## RhCl(CO)2/Rh(100)
detailed balance with unit sticking on rev-vdW-DF2 results
remark: this method missed its lab check on binding energies; some starts fell apart, so it may be short-lived
log₁₀ of the desorption rate coefficient in s⁻¹ at 200 °C: -24.6
log₁₀ of the desorption rate coefficient in s⁻¹ at 300 °C: -17.2
log₁₀ of the desorption rate coefficient in s⁻¹ at 400 °C: -12.1

## AlH2(hfac) adsorbed on Al/Cu-terminated η2-CuAl(001) (axes b < c < a), hfac: hexafluoroacetylacetonate
detailed balance with unit sticking on rev-vdW-DF2 results
remark: this method missed its lab check on binding energies
log₁₀ of the desorption rate coefficient in s⁻¹ at 200 °C: -16.1
log₁₀ of the desorption rate coefficient in s⁻¹ at 300 °C: -9.9
log₁₀ of the desorption rate coefficient in s⁻¹ at 400 °C: -5.6

## Ni(dmap)2 adsorbed on Al-terminated NiAl(100), dmap: 1-dimethylamino-2-propoxide
detailed balance with unit sticking on optB88-vdW//rev-vdW-DF2 results
remark: the same calculation in rev-vdW-DF2 missed its lab check on binding energies; a bond is so stretched that an adsorbate may be little more than its pieces
log₁₀ of the desorption rate coefficient in s⁻¹ at 200 °C: -44.3
log₁₀ of the desorption rate coefficient in s⁻¹ at 300 °C: -33.4
log₁₀ of the desorption rate coefficient in s⁻¹ at 400 °C: -25.7

## chd adsorbed on Al/Ru-terminated RuAl(110), chd: 1,3-cyclohexadiene
detailed balance with unit sticking on rev-vdW-DF2 results
remark: this method missed its lab check on binding energies
log₁₀ of the desorption rate coefficient in s⁻¹ at 200 °C: -4.4
log₁₀ of the desorption rate coefficient in s⁻¹ at 300 °C: -0.5
log₁₀ of the desorption rate coefficient in s⁻¹ at 400 °C: 2.1

## atomic I adsorbate/CoSi2(110) (mixed Co/Si termination)
detailed balance with unit sticking on r2SCAN+rVV10//rev-vdW-DF2 results
remark: the same calculation in rev-vdW-DF2 missed its lab check on binding energies
log₁₀ of the desorption rate coefficient in s⁻¹ at 200 °C: -15.5
log₁₀ of the desorption rate coefficient in s⁻¹ at 300 °C: -10.4
log₁₀ of the desorption rate coefficient in s⁻¹ at 400 °C: -6.8

## Al(C2H5)2I on Al/Cu-terminated θ-CuAl2(101)
detailed balance with unit sticking on rev-vdW-DF2 results
remark: this method missed its lab check on binding energies; a bond is so stretched that an adsorbate may be little more than its pieces
log₁₀ of the desorption rate coefficient in s⁻¹ at 200 °C: -0.4
log₁₀ of the desorption rate coefficient in s⁻¹ at 300 °C: 2.6
log₁₀ of the desorption rate coefficient in s⁻¹ at 400 °C: 4.6